Computed values

## rock-salt MgO with 5 Be for Mg in 16 formula units, lowest arrangement found, stress-free
LDA results
remark: not checked against measurements; the rock-salt cell is probably only metastable
energy with respect to 0.687 rock-salt MgO + 0.313 wurtzite BeO: 332.2 meV per formula unit